Computed values

When AlCaIr2Ti (I-4m2) is calculated with DFT (r2SCAN), the field gradient Vzz (Ir) is -22.3 ×10²¹ V/m², the field gradient's asymmetry (Ir) is 0.71, the quadrupole coupling size (Ir) is 439 MHz and the highest NQR line (Ir) is 237 MHz.

We ran r2SCAN with HSE06 band edges on antisite niobium on the lithium sublattice (NbLi) in ilmenite LN (remark: further charges may be stable) and found that its transition level above valence band (+4/+3) is 3.82 eV, its transition level below conduction band (+4/+3) is 1.68 eV, its transition level above valence band (+3/+2) is 4.15 eV, its transition level below conduction band (+3/+2) is 1.35 eV, its transition level above valence band (+2/+1) is 4.46 eV and its transition level below conduction band (+2/+1) is 1.04 eV.

When HoRh4B4 (P42/nmc) is calculated with DFT (r2SCAN), the lowest plasmon is 17.88 eV.

When Cu2AuPSe4 (I-42m) is calculated with DFT (r2SCAN), the quadrupole coupling size (Au) is 207 MHz and the highest NQR line (Au) is 103 MHz.

When MnSe3Th (Cmcm) is calculated with DFT (r2SCAN), the Curie Weiss temperature is -123 K.

We ran DFT (r2SCAN) on the TaN/GaAs(110) contact and found that its interface energy is 1.10 J/m².

When Y8PtGa2 (C2/m) is calculated with DFT (r2SCAN), the field gradient Vzz (Pt) is -2.74 ×10²¹ V/m² and the field gradient's asymmetry (Pt) is 0.05.

When YPt4Ge12 (Im-3) is calculated with DFT (r2SCAN), the field gradient Vzz (Pt) is 9.40 ×10²¹ V/m² and the field gradient's asymmetry (Pt) is 0.00.

We ran r2SCAN with HSE06 band edges on a zinc self-interstitial (Zn_i) in ordered Mg0.75Zn0.25O (P4/mmm) (at the allowed chemical potentials that minimize its formation energy) (remark: further charges may be stable) and found that its formation energy with Fermi level at valence band top (charge +2) is 0.67 eV.

We ran r2SCAN+SOC on FeLi2O3 (C2/m) and found that its magnetic anisotropy constant is 3.01 MJ/m³ and its magnetic anisotropy energy is 0.97 meV per magnetic atom.

We ran r2SCAN+SOC on LiO2V (C2/m) and found that its orbital moments (spins along [1 0 0.53], V) is -0.031 μB.

We ran DFT (r2SCAN) on CuO6RuSr2 (I4/m) and found that its mean field temperature is 108 K and its Curie Weiss temperature is 42 K.

When CdSb (Pbca) is calculated with AM05, the energy of formation is -0.02 eV per atom. When CdSb (Pbca) is measured, the formation enthalpy is -14.4 kJ/mol, or -0.0746 eV/atom (298 K).

We ran DFT (r2SCAN) on As2CuO6 (C2/m) and found that its rms displacement at 298 K (Cu, a) is 0.088 Å, its rms displacement at 298 K (Cu, b) is 0.067 Å, its rms displacement at 298 K (Cu, c) is 0.080 Å, its rms displacement at 298 K (As, a) is 0.053 Å, its rms displacement at 298 K (As, b) is 0.057 Å and its rms displacement at 298 K (As, c) is 0.067 Å.

We ran DFT (r2SCAN) on amorphous Sb28Se72 and found that its static dielectric constant is 17.311.

When HfPd2Pt5 (Fmmm) is calculated with DFT (r2SCAN), the quadrupole coupling size (Pd) is 9.56 MHz and the highest NQR line (Pd) is 2.62 MHz.

When GaO3V (P21/m) is calculated with r2SCAN+SOC, the orbital moments (spins along [1 0 0.02], V) is -0.035 μB and the orbital moments (spins along [−0.14 1 −0.61], V) is -0.024 μB.

When titanium in an interstitial position (Ti_i) in α-germanium (at the allowed chemical potentials that minimize its formation energy) is calculated with r2SCAN with HSE06 band edges, the formation energy with Fermi level at valence band top (charge +3) is 3.05 eV, the formation energy with Fermi level at valence band top (charge +2) is 2.68 eV and the formation energy with Fermi level at valence band top (charge +1) is 2.80 eV.

When Ta on Ge's site in zinc-blende GeSi (F-43m) is calculated with hybrid DFT (HSE06) (remark: further charges may be stable), the transition level above valence band (+1/0) is 0.11 eV, the transition level below conduction band (+1/0) is 0.99 eV, the transition level above valence band (0/-1) is 0.51 eV and the transition level below conduction band (0/-1) is 0.59 eV.

We ran hybrid DFT (HSE06) on a random substitutional alloy of ZnSn0.75Ge0.25P2 (I-42d) and found that its calculated gap bowing is 0.76 eV.

We ran r2SCAN+SOC on Co3GeY2 (R-3m) and found that its magnetic anisotropy constant is -0.21 MJ/m³ and its magnetic anisotropy energy is -0.043 meV per magnetic atom.

When the Mössbauer hyperfine parameters of 193Ir in IrLa5S4 (I4/mmm) is calculated with r2SCAN+rVV10, the quadrupole splitting (Ir) is 3.92 mm/s, the field gradient Vzz (Ir) is 25.4 ×10²¹ V/m² and the field gradient's asymmetry (Ir) is 0.00.

When Rb2Np3IrO12 (P1) is calculated with r2SCAN+U, the field gradient Vzz (Ir) is -22.6 ×10²¹ V/m², the field gradient's asymmetry (Ir) is 0.44, the quadrupole coupling size (Ir) is 446 MHz and the highest NQR line (Ir) is 230 MHz.

When melt-quenched amorphous FeYB (atomic ratio Fe:Y:B = 73:10:17) is calculated with DFT (r2SCAN) (remark: a learned potential made the glass; the density missed its lab check), the Young's modulus is 128.912 GPa, the mean coordination by solid-angle shells is 11.995 and the mean bond length by solid-angle shells is 2.593 Å.